First-principles data

monoclinic Ir2Mn2Rh3 [C2/m] / r2SCAN+SOC / orbital magnetic moment of manganese with spins along [0.69 0 1]: 0.054 μ_B / orbital magnetic moment of iridium with spins along [0.69 0 1]: -0.012 μ_B / orbital magnetic moment of manganese with spins along [3 0 −4]: 0.042 μ_B / orbital magnetic moment of iridium with spins along [3 0 −4]: 0.012 μ_B
orthorhombic osmium(IV) bromide [Pbca] / r2SCAN+rVV10 / zz component of the Os electric-field-gradient tensor in its principal axis system: 26.1 ×10²¹ V/m² / EFG asymmetry parameter η at the Os site: 0.44 / absolute value of the nuclear quadrupole coupling constant of osmium: 543 MHz / highest Os NQR frequency: 280 MHz
Ba6NiPt [P-31c] / r²SCAN / EFG asymmetry parameter η at the Ba site: 0.34 / zz component of the Ni electric-field-gradient tensor in its principal axis system: -0.16 ×10²¹ V/m²
Sc4MnZn [P-1] / r²SCAN / convex hull distance ΔE_hull: 67 meV per atom / DOS(EF): 0.90 per eV per atom / bare Sommerfeld coefficient: 12.78 mJ/(mol K²)
Ba2AuZn3Ge4 [P-4m2] / r²SCAN / zz component of the Au electric-field-gradient tensor in its principal axis system: -4.50 ×10²¹ V/m² / EFG asymmetry parameter η at the Au site: 0.00
BaSiF6 [R-3m], Al on Si's site, in the growth that favours it most / r2SCAN with HSE06 band edges (remark: further charges may be stable) / defect formation enthalpy with the Fermi energy at midgap: -1.84 eV
tetragonal KMnTe2 [I-4m2] / r2SCAN+SOC / orbital magnetic moment of manganese with spins along c: 0.054 μ_B / orbital magnetic moment of tellurium with spins along c: 0.055 μ_B / μ_orb of Te (spins ∥ a): 0.061 μ_B
Ba3V2O8 [R-3m], N on O's site, site 6c at 0 0 0.33 / r2SCAN with HSE06 band edges / (−/+) level relative to the valence band maximum: 2.36 eV / (−/+) level's depth below the conduction band minimum: 3.02 eV